Computed values

According to PBEsol ΔSCF on HSE06 geometries, an O atom (bonded to 3 Al at 1.80 to 1.82 Å; 2.4 Å from the defect's centre; 3.9 Å into the amorphous Al2O3 from the other interface) at an O vacancy (charge 0; 5.1 Å into the amorphous Al2O3 from the interface) in a stack of amorphous HfO2 on amorphous Al2O3 (remark: atoms' shifts narrowly missed their lab check; one small model of the interface) has an O 1s BE shift vs. the same atom without the defect of 0.10 eV, an O 1s ΔBE, initial-state part (with defect minus without, same atom) of 0.32 eV and a core-hole screening contribution to the O 1s shift with respect to the same atom in the absence of the defect of -0.22 eV.